DFT results

Crystal & Space group & System & Theory & Remark & Result & experimental value \\
\hline
MgBe$_2$N$_2$ & No. 164 & partner: Mg(0001) & r2SCAN+rVV10 & - & r2SCAN+rVV10 work of adhesion W$_{ad}$ with Mg(0001) 0.46 J m-2 & - \\
fcc Pt(100)/tetragonal Sr$_2$TiO$_4$(001) interface & - & - & r2SCAN+rVV10 & this method failed a lab check: work of separation & work of separation per unit area 1.46 J m-2 & - \\
Ta$_6$CoB$_2$ & No. 189 & - & r2SCAN meta-GGA & - & average volume per atom 14.4 Å^3/atom & - \\
Rh(001)–Sr-ended SrHfO$_3$(101) interface & - & - & r2SCAN+rVV10 with HSE06 band edges & - & barrier height Φ$_{Bn}$ 2.76 eV & - \\
SiGe(001) contacted by Be & - & - & r2SCAN with HSE06 band edges & this method failed a lab check: a barrier's change between two contacts on one III–V crystal; this method failed a lab check: a barrier's change between two nitrides or other such compounds on Si or Ge & barrier height Φ$_{Bn}$ 0.773 eV; barrier height Φ$_{Bp}$ 0.261 eV & - \\
cubic ZnSe(110)/orthorhombic SrGd$_2$O$_4$(001) heterojunction & - & - & r2SCAN+rVV10 with HSE06 band edges & 4f levels left out & band offset VBM(film) − VBM(substrate) 1.06 eV; band offset CBM(film) − CBM(substrate) -1.68 eV & - \\
tetragonal Ba$_2$Nb$_5$O$_9$(001)/rock-salt LiI(100) interface & - & - & r2SCAN+rVV10 with HSE06 band edges & this method failed a lab check: a barrier's change between two metals on one substrate & barrier height Φ$_{Bn}$ 3.87 eV; barrier height Φ$_{Bp}$ 1.10 eV & - \\
trigonal Sc$_2$C(0001)/orthorhombic TiSi(110) interface & - & - & r2SCAN+rVV10 & - & work of separation per unit area 2.66 J m-2; smallest cross-interface atomic separation 2.62 Å; ΔΦ (film relative to the substrate) -0.0436 eV & - \\
cubic KZnF$_3$(110)/rhombohedral LiRhO$_2$(10$\bar{1}$4) interface & - & - & r2SCAN+rVV10 & - & work of separation per unit area 0.736 J m-2; smallest cross-interface atomic separation 2.07 Å; interface dipole potential -0.243 eV & - \\
Fm-3m BaO(100) on P-3m1 Sm2O2Se(01-11) & - & - & r2SCAN+rVV10 & - & work of separation per unit area 0.820 J m-2; smallest cross-interface atomic separation 2.37 Å; interface dipole potential -2.82 eV & - \\
delafossite PtCoO$_2$(01$\bar{1}$2)/rhombohedral CuAlO$_2$(01$\bar{1}$2) interface & - & - & r2SCAN+rVV10 & this method failed a lab check: work of separation & work of separation per unit area 3.04 J m-2 & - \\
γ-TiAl & - & - & r2SCAN meta-GGA & the magnetic order is undecided & magnetization M 0.00 μ_B/atom & - \\
P42/mnm GeO2(110) on Fm-3m HfO2(110) & - & - & r2SCAN+rVV10 & - & work of separation per unit area 1.68 J m-2; smallest cross-interface atomic separation 1.78 Å; interface dipole potential 2.92 eV & - \\
hexagonal MoSe$_2$(0001)/cubic ZnSe(100) interface, lattice match 2 & - & - & r2SCAN+rVV10 & - & work of separation per unit area 0.317 J m-2; smallest cross-interface atomic separation 2.87 Å; interface dipole potential -0.410 eV & - \\
Si(110) contacted by ZrSi$_2$, with segregated As & - & - & r2SCAN meta-GGA & - & specific interfacial energy 1.13 J m-2 & - \\
cubic NaF(100)/orthorhombic ScAlN$_2$(010) [wurtzite (10-10)] interface & - & - & r2SCAN+rVV10 & - & work of separation per unit area 1.00 J m-2; smallest cross-interface atomic separation 2.15 Å; interface dipole potential -1.17 eV & - \\
Ti$_2$Ni$_8$IrPtAl$_4$ & No. 35 & - & r2SCAN meta-GGA & - & magnetization M 0.00 μ_B/atom & - \\
trigonal BeF$_2$(10$\bar{1}$1)/tetragonal LaOF(100) heterojunction & - & - & r2SCAN+rVV10 with HSE06 band edges & - & band offset VBM(film) − VBM(substrate) -5.06 eV; band offset CBM(film) − CBM(substrate) -0.389 eV & - \\
cubic Ar(110)/rhombohedral InGaZnO$_4$(11$\bar{2}$0) heterojunction & - & - & r2SCAN+rVV10 with HSE06 band edges & - & band offset VBM(film) − VBM(substrate) -4.04 eV; band offset CBM(film) − CBM(substrate) 3.39 eV & - \\
a-ZrO$_2$/PtRe interface & - & - & r2SCAN with HSE06 band edges & a learned potential made the glass; doubtful & barrier height Φ$_{Bp}$ 3.31 eV & - \\
rhombohedral CdCl$_2$(0001)/trigonal Pr$_2$O$_3$(0001) heterojunction & - & - & r2SCAN+rVV10 with HSE06 band edges & 4f levels left out & band offset VBM(film) − VBM(substrate) -2.44 eV; band offset CBM(film) − CBM(substrate) -2.77 eV & - \\
orthorhombic Ta$_3$N$_5$(001)/cubic LaAlO$_3$(110) heterojunction & - & - & r2SCAN+rVV10 with HSE06 band edges & - & band offset VBM(film) − VBM(substrate) 2.11 eV; band offset CBM(film) − CBM(substrate) -0.521 eV & - \\
Fm-3m Ag(111) on R-3c Al2O3(01-12) & - & - & r2SCAN+rVV10 with HSE06 band edges & this method failed a lab check: a barrier's change between two metals on one substrate & barrier height Φ$_{Bn}$ 3.91 eV; barrier height Φ$_{Bp}$ 4.28 eV & Ag on Al2O3: Schottky barrier for electrons = 2.71 eV (film, 77 K, thermally grown AlOx, 2.5 nm, Fowler-Nordheim tunnelling onset) \\
cubic RbBr(110)/orthorhombic RbO(001) heterojunction & - & - & r2SCAN+rVV10 with HSE06 band edges & - & band offset VBM(film) − VBM(substrate) -4.27 eV; band offset CBM(film) − CBM(substrate) -2.40 eV & - \\